Al2LaO6Y (Imm2, #44) by MACE-MPA-0 (machine-learned potential) → incompressibility 187 GPa
In2LuOSc2Y (Cmcm, #63) by SevenNet-0 (machine-learned potential) → incompressibility 73 GPa
PtRh4Ti5 (P4/mmm, #123) by PET-OMat-S (machine-learned potential) → incompressibility 184 GPa
Al2BaS4 (I422, #97) by GGA-PBEsol → incompressibility 36 GPa
Co3In2Ni3 (Fmmm, #69) by SevenNet-0 (machine-learned potential) → incompressibility 159 GPa
ordered Ta0.75Nb0.25W (Pmmm, #47) by HSE06 hybrid DFT → incompressibility 260 GPa
KRhS2 (C2/m, #12) by GGA-PBEsol → incompressibility 72 GPa
CoNaNi2O6 (C2/m, #12) by GGA-PBEsol → incompressibility 73 GPa